First-principles data

The hydrogen–hafnium complex (Hᵢ–Hf_{Al}) in alpha-Al₂O₃ (net spin moment: 1 μB for charge -1, 0 μB for charge -2, metastable defect configuration for charge -1) was studied in DD-r2SCAN (remark: one vibration describes it poorly; such values missed their lab check), where its Huang-Rhys parameter for charge state -1, from the relaxed geometry of charge state -2 equals 41, its effective phonon energy ħΩ in charge state -1, along the -1/-2 configuration coordinate equals 36 meV, its Huang-Rhys parameter for charge state -2, from the relaxed geometry of charge state -1 equals 42, its effective phonon energy ħΩ in charge state -2, along the -1/-2 configuration coordinate equals 51 meV and its full width at half maximum of the emission band at 0 K for hole capture at charge -2 equals 0.63 eV.
Within DD-r2SCAN, substitutional lead on the gallium site (Pb_{Ga}) in monoclinic Ga₂O₃ (6-fold O-coordinated Ga site, mean distance 2.00 Å, total magnetic moment 0 μB for q = +1 and 1 μB for q = 0) (remark: one charge is never the lowest (negative U); the host also self-traps holes; such values missed their lab check) is found to have a photon energy of vertical emission on hole capture at charge 0, if radiative of 2.79 eV.
Within LAK on r2SCAN+rVV10 geometries, 2H-WSe₂ (P63/mmc) doped on the W site to V/(V + W) = 12.5% (2.0×10²¹ cm⁻³) (ordered uncharged dopants in a bulk layered crystal, r2SCAN+rVV10-optimized lattice of the undoped material, spin-orbit effects ignored) (remark: not checked against measurements) is found to have an EC at 0.25 of K→H minus E_CBM (undoped host) of 0.263 eV, a change on doping in the energy of the conduction valley at 0.25 of the way from K to H relative to the band edge of -0.080 eV, a K valley depth below the valence band maximum (undoped host) of 0.223 eV and a change on doping in the depth of the valence valley at K below the valence band edge of 0.083 eV.
Within r2SCAN, a Ga atom (bonded to 4 O; 2.32 Å from the defect) at interstitial H (charge -1; as H on metal; nearest metals In at 1.9 Å, In at 1.9 Å, Ga at 2.3 Å, In at 3.2 Å and Ga at 3.3 Å) in amorphous In-Ga oxide (In:Ga = 2:1) (remark: not checked against measurements; a learned potential made the glass; usually not the lowest form at this charge; without the cell's charged background, about 0.2 eV higher per unit of positive charge; with the core hole its sign may differ) is found to have a Ga 1s BE shift (initial state only) vs. mean Ga BE of the defect-free film of 0.41 eV and a Ga 1s binding energy shift in the initial-state approximation, relative to the same atom without the defect of 0.13 eV.